Computed values

Formula; Symmetry; System; Theory; Result
Zn(OH)2·H2O; P1, #1; -; r²SCAN; volume 10 A^3/atom
SnIn; P4/mmm, #123; (112) surface plane; r2SCAN+rVV10; surface energy 0.5 J/m2
Sn2InBr5; I4/mcm, #140; carriers: holes; HSE; "m_h* in the lightest direction (HSE06) 0.94 m_e; m_h* in the heaviest direction (HSE06) 1.30 m_e; HSE06 density-of-states hole mass m_dh 4.18 m_e; assured HSE06 hole DOS effective mass 2.51 m_e; hole Fermi surface complexity factor (HSE06) 8.1; assured p-type complexity factor at the HSE06 level 3.7"
Ti2O2N; C2/c, #15; -; r²SCAN; volume 10 A^3/atom